DFT results

We ran DFT-r2SCAN on an O atom (bonded to 2 Ga and 1 Zn; 3.50 Å from the defect) at an O vacancy with one H 4.8 Å away (charge -1; as H on metal; the missing O was bonded to 1 In and 2 Zn; the metals nearest to the vacant site are In at 1.4 Å, Zn at 2.0 Å, Zn at 2.5 Å, Zn at 3.1 Å and Zn at 3.3 Å) in amorphous In-Ga-Zn oxide (In:Ga:Zn = 1:1:2) (remark: not checked against measurements; a learned potential made the glass; metals trap two of the electrons, and in HSE06 such forms are almost never as stable as charge +1; without the cell's charged background, about 0.2 eV higher per unit of positive charge; with the core hole its sign may differ) and found that its ΔE_B(O 1s, initial state) with respect to the pristine-film O average is -0.20 eV and its O 1s binding energy shift in the initial-state approximation, relative to the same atom without the defect is -0.62 eV. We ran DFT-r2SCAN on an O atom (bonded to 3 In and 1 Zn; to 2 In and 1 Zn without the defect; 2.63 Å from the defect) at interstitial H (charge -1; as H on metal; nearest metals Zn at 1.7 Å, Zn at 1.8 Å, Ga at 3.1 Å, Zn at 3.1 Å and Ga at 3.2 Å) in amorphous indium gallium zinc oxide with an atomic ratio of In:Ga:Zn = 3:2:1 (remark: not checked against measurements; a learned potential made the glass; usually not the lowest form at this charge; without the cell's charged background, about 0.2 eV higher per unit of positive charge; with the core hole its sign may differ) and found that its ΔE_B(O 1s, initial state) with respect to the pristine-film O average is -0.34 eV and its O 1s binding energy shift in the initial-state approximation, relative to the same atom without the defect is -0.26 eV. We ran DFT-r2SCAN on an O atom (bonded to 1 Ga and 3 Zn; 3.49 Å from the defect) at interstitial H (charge -1; as a hydroxyl; nearest metals Ga at 2.5 Å, Zn at 2.5 Å, In at 3.0 Å, In at 3.0 Å and Ga at 3.0 Å) in amorphous In-Ga-Zn oxide (In:Ga:Zn = 1:3:6) (remark: not checked against measurements; a learned potential made the glass; it may ionize in a larger cell; metals trap two of the electrons, and in HSE06 such forms are almost never as stable as charge +1; without the cell's charged background, about 0.2 eV higher per unit of positive charge; with the core hole its sign may differ) and found that its ΔE_B(O 1s, initial state) with respect to the pristine-film O average is 0.35 eV and its O 1s binding energy shift in the initial-state approximation, relative to the same atom without the defect is -0.11 eV. When an O atom (bonded to 2 In and 1 Ga; to 1 In and 2 Ga without the defect; 2.45 Å from the defect) at interstitial H (charge -1; as a hydroxyl; nearest metals Ga at 2.3 Å, Ga at 2.4 Å, Ga at 2.6 Å, Ga at 3.0 Å and In at 3.3 Å) in amorphous In-Ga oxide (In:Ga = 1:2) is calculated with DFT-r2SCAN (remark: not checked against measurements; a learned potential made the glass; metals trap two of the electrons, and in HSE06 such forms are almost never as stable as charge +1; without the cell's charged background, about 0.2 eV higher per unit of positive charge; with the core hole its sign may differ), the ΔE_B(O 1s, initial state) with respect to the pristine-film O average is -0.29 eV and the O 1s binding energy shift in the initial-state approximation, relative to the same atom without the defect is -0.50 eV. We ran DFT-r2SCAN on an O atom (bonded to 2 In, 1 Ga and 1 Zn; 3.99 Å from the defect) at interstitial H (charge -1; as a hydroxyl; nearest metals Zn at 2.2 Å, In at 2.4 Å, In at 2.6 Å, Zn at 2.7 Å and Zn at 2.8 Å) in amorphous indium gallium zinc oxide with an atomic ratio of In:Ga:Zn = 2:1:3 (remark: not checked against measurements; a learned potential made the glass; it may ionize in a larger cell; metals trap two of the electrons, and in HSE06 such forms are almost never as stable as charge +1; without the cell's charged background, about 0.2 eV higher per unit of positive charge; with the core hole its sign may differ) and found that its ΔE_B(O 1s, initial state) with respect to the pristine-film O average is 0.04 eV and its O 1s binding energy shift in the initial-state approximation, relative to the same atom without the defect is -0.31 eV. We ran DFT-r2SCAN on an O atom (bonded to 3 Ga; 2.84 Å from the defect) at an O vacancy holding one H (charge -1; as H on metal; the missing O was bonded to 3 Ga; nearest metals Ga at 1.6 Å, Ga at 1.9 Å, Ga at 2.1 Å, Ga at 3.2 Å and Ga at 3.4 Å) in Ga2O3 (amorphous) (remark: not checked against measurements; a learned potential made the glass; metals trap two of the electrons; without the cell's charged background, about 0.2 eV higher per unit of positive charge; with the core hole its sign may differ) and found that its ΔE_B(O 1s, initial state) with respect to the pristine-film O average is 0.23 eV and its O 1s binding energy shift in the initial-state approximation, relative to the same atom without the defect is 0.03 eV. We ran DFT-r2SCAN on an O atom (bonded to 2 Ga and 2 Zn; 3.10 Å from the defect) at an O vacancy (charge +2; the missing O was bonded to 1 Ga and 2 Zn; nearest metals Zn at 1.9 Å, Ga at 2.4 Å, Zn at 2.4 Å, Ga at 2.7 Å and Zn at 2.8 Å) in non-crystalline Ga-Zn oxide of metal composition Ga:Zn = 1:1 (remark: not checked against measurements; a learned potential made the glass; without the cell's charged background, about 0.2 eV higher per unit of positive charge; with the core hole its sign may differ) and found that its ΔE_B(O 1s, initial state) with respect to the pristine-film O average is 0.14 eV and its O 1s binding energy shift in the initial-state approximation, relative to the same atom without the defect is -0.58 eV. When an O atom (bonded to 3 Ga; 2.30 Å from the defect) at an O vacancy (charge 0; the missing O was bonded to 3 Ga; nearest metals Ga at 1.5 Å, Ga at 1.6 Å, Ga at 2.3 Å, Ga at 3.4 Å and Ga at 3.4 Å) in non-crystalline Ga-Zn oxide of metal composition Ga:Zn = 5:1 is calculated with DFT-r2SCAN (remark: not checked against measurements; a learned potential made the glass; with the core hole its sign may differ), the ΔE_B(O 1s, initial state) with respect to the pristine-film O average is 0.42 eV and the O 1s binding energy shift in the initial-state approximation, relative to the same atom without the defect is 0.39 eV. We ran DFT-r2SCAN on an O atom (bonded to 1 Ga and 3 Zn; 2.83 Å from the defect) at an O vacancy holding one H (charge -1; as H on metal; the missing O was bonded to 2 Ga and 2 Zn; nearest metals Ga at 1.8 Å, Zn at 2.2 Å, Ga at 2.4 Å, Zn at 3.3 Å and Ga at 3.6 Å) in amorphous indium gallium zinc oxide with an atomic ratio of In:Ga:Zn = 1:3:2 (remark: not checked against measurements; a learned potential made the glass; metals trap two of the electrons, and in HSE06 such forms are almost never as stable as charge +1; without the cell's charged background, about 0.2 eV higher per unit of positive charge; with the core hole its sign may differ) and found that its ΔE_B(O 1s, initial state) with respect to the pristine-film O average is 0.20 eV and its O 1s binding energy shift in the initial-state approximation, relative to the same atom without the defect is -0.09 eV. We ran DFT-r2SCAN on an O atom (bonded to 1 In and 3 Zn; 3.56 Å from the defect) at an O vacancy (charge +2; the missing O was bonded to 1 In and 3 Zn; nearest metals Zn at 2.1 Å, Zn at 2.1 Å, In at 2.5 Å, Zn at 2.8 Å and In at 3.3 Å) in non-crystalline In-Zn oxide of metal composition In:Zn = 1:3 (remark: not checked against measurements; a learned potential made the glass; without the cell's charged background, about 0.2 eV higher per unit of positive charge; with the core hole its sign may differ) and found that its ΔE_B(O 1s, initial state) with respect to the pristine-film O average is 0.64 eV and its O 1s binding energy shift in the initial-state approximation, relative to the same atom without the defect is 0.15 eV. When an O atom (bonded to 3 In; 3.67 Å from the defect) at an O vacancy (charge 0; the missing O was bonded to 4 In; nearest metals In at 1.8 Å, In at 2.0 Å, In at 2.4 Å, In at 2.7 Å and In at 3.9 Å) in amorphous In-Ga-Zn oxide (In:Ga:Zn = 10:1:1) is calculated with DFT-r2SCAN (remark: not checked against measurements; a learned potential made the glass; with the core hole its sign may differ), the ΔE_B(O 1s, initial state) with respect to the pristine-film O average is -0.41 eV and the O 1s binding energy shift in the initial-state approximation, relative to the same atom without the defect is -0.01 eV. When an O atom (bonded to 1 In and 2 Ga; 3.47 Å from the defect) at an O vacancy holding two H (charge 0; as two H on metals; the missing O was bonded to 1 In and 2 Ga; nearest metals Ga at 1.8 Å, In at 2.2 Å, Ga at 2.4 Å, Ga at 3.4 Å and Ga at 3.8 Å) in amorphous indium gallium zinc oxide with an atomic ratio of In:Ga:Zn = 2:3:1 is calculated with DFT-r2SCAN (remark: not checked against measurements; a learned potential made the glass; with the core hole its sign may differ), the ΔE_B(O 1s, initial state) with respect to the pristine-film O average is -0.22 eV and the O 1s binding energy shift in the initial-state approximation, relative to the same atom without the defect is 0.01 eV. We ran DFT-r2SCAN on an O atom (bonded to 1 In, 1 Ga and 1 Zn; 3.57 Å from the defect) at interstitial H (charge -1; as a hydroxyl; nearest metals Ga at 2.4 Å, In at 2.7 Å, Ga at 3.0 Å, Ga at 3.3 Å and Ga at 3.4 Å) in amorphous indium gallium zinc oxide with an atomic ratio of In:Ga:Zn = 1:4:1 (remark: not checked against measurements; a learned potential made the glass; metals trap two of the electrons, and in HSE06 such forms are almost never as stable as charge +1; includes a lasting rearrangement of the glass; without the cell's charged background, about 0.2 eV higher per unit of positive charge; with the core hole its sign may differ) and found that its ΔE_B(O 1s, initial state) with respect to the pristine-film O average is 0.04 eV and its O 1s binding energy shift in the initial-state approximation, relative to the same atom without the defect is 0.58 eV. We ran DFT-r2SCAN on an O atom (bonded to 1 In, 1 Ga and 1 Zn; 3.24 Å from the defect) at interstitial H (charge -1; as a hydroxyl; nearest metals Zn at 2.5 Å, Ga at 2.5 Å, Ga at 2.6 Å, Zn at 2.9 Å and Ga at 3.1 Å) in amorphous indium gallium zinc oxide with an atomic ratio of In:Ga:Zn = 1:2:1 (remark: not checked against measurements; a learned potential made the glass; it may ionize in a larger cell; metals trap two of the electrons, and in HSE06 such forms are almost never as stable as charge +1; includes a lasting rearrangement of the glass; without the cell's charged background, about 0.2 eV higher per unit of positive charge; with the core hole its sign may differ) and found that its ΔE_B(O 1s, initial state) with respect to the pristine-film O average is -0.10 eV and its O 1s binding energy shift in the initial-state approximation, relative to the same atom without the defect is -0.34 eV. When an O atom (bonded to 1 Ga and 2 Zn; 3.05 Å from the defect) at interstitial H (charge -1; as a hydroxyl; nearest metals Ga at 2.3 Å, Zn at 2.4 Å, Zn at 2.5 Å, Zn at 2.6 Å and In at 2.6 Å) in InGaZnO4 (amorphous, quench rate = 3 K/ps) is calculated with DFT-r2SCAN (remark: not checked against measurements; a learned potential made the glass; it may ionize in a larger cell; metals trap two of the electrons, and in HSE06 such forms are almost never as stable as charge +1; without the cell's charged background, about 0.2 eV higher per unit of positive charge; with the core hole its sign may differ), the ΔE_B(O 1s, initial state) with respect to the pristine-film O average is 0.05 eV and the O 1s binding energy shift in the initial-state approximation, relative to the same atom without the defect is 0.27 eV. When an O atom (bonded to 3 Ga; 3.94 Å from the defect) at interstitial H (charge -1; as a hydroxyl; nearest metals Ga at 2.4 Å, Ga at 2.5 Å, Ga at 2.6 Å, Ga at 2.8 Å and Zn at 3.0 Å) in non-crystalline Ga-Zn oxide of metal composition Ga:Zn = 2:1 is calculated with DFT-r2SCAN (remark: not checked against measurements; a learned potential made the glass; metals trap two of the electrons; includes a lasting rearrangement of the glass; without the cell's charged background, about 0.2 eV higher per unit of positive charge; with the core hole its sign may differ), the ΔE_B(O 1s, initial state) with respect to the pristine-film O average is 0.46 eV and the O 1s binding energy shift in the initial-state approximation, relative to the same atom without the defect is -0.08 eV. When an O atom (bonded to 2 In and 1 Ga; 3.00 Å from the defect) at an O vacancy with one H 2.3 Å away (charge -1; as H on metal; the missing O was bonded to 4 In; the metals nearest to the vacant site are Ga at 1.6 Å, In at 2.2 Å, In at 2.3 Å, In at 2.6 Å and In at 3.7 Å) in non-crystalline In-Ga oxide of metal composition In:Ga = 3:1 is calculated with DFT-r2SCAN (remark: not checked against measurements; a learned potential made the glass; it may ionize in a larger cell; metals trap two of the electrons, and in HSE06 such forms are almost never as stable as charge +1; without the cell's charged background, about 0.2 eV higher per unit of positive charge; with the core hole its sign may differ), the ΔE_B(O 1s, initial state) with respect to the pristine-film O average is 0.06 eV and the O 1s binding energy shift in the initial-state approximation, relative to the same atom without the defect is -0.03 eV. We ran DFT-r2SCAN on an O atom (bonded to 2 In and 2 Zn; 2.85 Å from the defect) at interstitial H (charge -1; as H on metal; nearest metals In at 1.9 Å, Zn at 2.0 Å, In at 2.2 Å, In at 3.2 Å and In at 3.2 Å) in non-crystalline In-Zn oxide of metal composition In:Zn = 1:2 (remark: not checked against measurements; a learned potential made the glass; usually not the lowest form at this charge; without the cell's charged background, about 0.2 eV higher per unit of positive charge; with the core hole its sign may differ) and found that its ΔE_B(O 1s, initial state) with respect to the pristine-film O average is -0.07 eV and its O 1s binding energy shift in the initial-state approximation, relative to the same atom without the defect is 0.07 eV. When an O atom (bonded to 2 In and 2 Zn; to 3 In and 2 Zn without the defect; 3.00 Å from the defect) at an O vacancy holding one H (charge -1; as H on metal; the missing O was bonded to 3 In; nearest metals In at 1.7 Å, In at 2.3 Å, In at 2.5 Å, In at 3.0 Å and In at 3.0 Å) in non-crystalline In-Zn oxide of metal composition In:Zn = 2:1 is calculated with DFT-r2SCAN (remark: not checked against measurements; a learned potential made the glass; the structure isn't a minimum in HSE06; it may ionize in a larger cell; metals trap two of the electrons, and in HSE06 such forms are almost never as stable as charge +1; without the cell's charged background, about 0.2 eV higher per unit of positive charge; with the core hole its sign may differ), the ΔE_B(O 1s, initial state) with respect to the pristine-film O average is -0.12 eV and the O 1s binding energy shift in the initial-state approximation, relative to the same atom without the defect is -0.34 eV. When an O atom (bonded to 4 Zn; 2.93 Å from the defect) at an O vacancy holding two H (charge 0; as two H on metals; the missing O was bonded to 4 Zn; nearest metals Zn at 1.6 Å, Zn at 2.1 Å, Zn at 2.1 Å, Zn at 2.7 Å and Zn at 3.5 Å) in non-crystalline Ga-Zn oxide of metal composition Ga:Zn = 1:5 is calculated with DFT-r2SCAN (remark: not checked against measurements; a learned potential made the glass; includes a lasting rearrangement of the glass; with the core hole its sign may differ), the ΔE_B(O 1s, initial state) with respect to the pristine-film O average is 0.01 eV and the O 1s binding energy shift in the initial-state approximation, relative to the same atom without the defect is 0.18 eV. We ran DFT-r2SCAN on an O atom (bonded to 1 In and 3 Ga; to 1 In and 2 Ga without the defect; 2.85 Å from the defect) at interstitial H (charge -1; as H on metal; nearest metals Ga at 1.5 Å, In at 2.5 Å, Ga at 2.6 Å, Ga at 3.1 Å and In at 3.4 Å) in non-crystalline In-Ga oxide of metal composition In:Ga = 2:1 (remark: not checked against measurements; a learned potential made the glass; usually not the lowest form at this charge; includes a lasting rearrangement of the glass; without the cell's charged background, about 0.2 eV higher per unit of positive charge; with the core hole its sign may differ) and found that its ΔE_B(O 1s, initial state) with respect to the pristine-film O average is 0.52 eV and its O 1s binding energy shift in the initial-state approximation, relative to the same atom without the defect is 0.09 eV. We ran DFT-r2SCAN on an O atom (bonded to 2 Ga and 1 Zn; 3.38 Å from the defect) at an O vacancy (charge +2; the missing O was bonded to 1 Ga and 3 Zn; nearest metals Zn at 2.3 Å, Zn at 2.8 Å, Zn at 3.3 Å, Zn at 3.3 Å and Zn at 3.6 Å) in non-crystalline Ga-Zn oxide of metal composition Ga:Zn = 1:2 (remark: not checked against measurements; a learned potential made the glass; includes a lasting rearrangement of the glass; without the cell's charged background, about 0.2 eV higher per unit of positive charge; with the core hole its sign may differ) and found that its ΔE_B(O 1s, initial state) with respect to the pristine-film O average is -0.08 eV and its O 1s binding energy shift in the initial-state approximation, relative to the same atom without the defect is -0.07 eV. When an O atom (bonded to 3 Ga; 3.16 Å from the defect) at an O vacancy (charge 0; the missing O was bonded to 3 Ga; nearest metals Ga at 1.7 Å, Ga at 2.2 Å, Ga at 2.2 Å, Ga at 3.4 Å and Ga at 3.5 Å) in amorphous In-Ga oxide (In:Ga = 1:5) is calculated with DFT-r2SCAN (remark: not checked against measurements; a learned potential made the glass; includes a lasting rearrangement of the glass; with the core hole its sign may differ), the ΔE_B(O 1s, initial state) with respect to the pristine-film O average is 0.23 eV and the O 1s binding energy shift in the initial-state approximation, relative to the same atom without the defect is 0.35 eV. We ran DFT-r2SCAN on an O atom (bonded to 3 In; 3.71 Å from the defect) at interstitial H (charge +1; as a hydroxyl; nearest metals Zn at 2.4 Å, Ga at 2.5 Å, In at 2.6 Å, In at 2.8 Å and In at 2.9 Å) in amorphous In-Ga-Zn oxide (In:Ga:Zn = 4:1:1) (remark: not checked against measurements; a learned potential made the glass; without the cell's charged background, about 0.2 eV higher per unit of positive charge; with the core hole its sign may differ) and found that its ΔE_B(O 1s, initial state) with respect to the pristine-film O average is 0.09 eV and its O 1s binding energy shift in the initial-state approximation, relative to the same atom without the defect is -0.08 eV. When an O atom (bonded to 2 In and 2 Zn; 2.43 Å from the defect) at an O vacancy holding two H (charge 0; as two H on metals; the missing O was bonded to 4 Zn; nearest metals Zn at 1.9 Å, Zn at 1.9 Å, Zn at 1.9 Å, Zn at 2.2 Å and Ga at 3.5 Å) in amorphous indium gallium zinc oxide with an atomic ratio of In:Ga:Zn = 5:1:6 is calculated with DFT-r2SCAN (remark: not checked against measurements; a learned potential made the glass; with the core hole its sign may differ), the ΔE_B(O 1s, initial state) with respect to the pristine-film O average is 0.03 eV and the O 1s binding energy shift in the initial-state approximation, relative to the same atom without the defect is -0.24 eV. When an O atom (bonded to 1 In and 2 Zn; 3.92 Å from the defect) at an O vacancy holding two H (charge +2; as one H on metal and a hydroxyl; the missing O was bonded to 3 In; nearest metals In at 1.9 Å, In at 2.2 Å, In at 2.7 Å, In at 3.1 Å and In at 3.3 Å) in non-crystalline In-Zn oxide of metal composition In:Zn = 5:1 is calculated with DFT-r2SCAN (remark: not checked against measurements; a learned potential made the glass; without the cell's charged background, about 0.2 eV higher per unit of positive charge; with the core hole its sign may differ), the ΔE_B(O 1s, initial state) with respect to the pristine-film O average is -0.39 eV and the O 1s binding energy shift in the initial-state approximation, relative to the same atom without the defect is 0.11 eV. When an O atom (bonded to 2 In and 1 Ga; 3.02 Å from the defect) at an O vacancy (charge +2; the missing O was bonded to 3 In and 1 Ga; nearest metals In at 2.3 Å, Ga at 2.4 Å, In at 2.6 Å, In at 2.8 Å and In at 3.8 Å) in amorphous In-Ga oxide (In:Ga = 1:1) is calculated with DFT-r2SCAN (remark: not checked against measurements; a learned potential made the glass; without the cell's charged background, about 0.2 eV higher per unit of positive charge; with the core hole its sign may differ), the ΔE_B(O 1s, initial state) with respect to the pristine-film O average is 0.58 eV and the O 1s binding energy shift in the initial-state approximation, relative to the same atom without the defect is 0.39 eV. When an O atom (bonded to 3 In; 3.97 Å from the defect) at interstitial H (charge +1; as a hydroxyl; nearest metals In at 2.6 Å, In at 2.6 Å, In at 2.6 Å, In at 2.7 Å and In at 2.8 Å) in amorphous In2O3 is calculated with DFT-r2SCAN (remark: not checked against measurements; a learned potential made the glass; without the cell's charged background, about 0.2 eV higher per unit of positive charge; with the core hole its sign may differ), the ΔE_B(O 1s, initial state) with respect to the pristine-film O average is -0.17 eV and the O 1s binding energy shift in the initial-state approximation, relative to the same atom without the defect is 0.11 eV.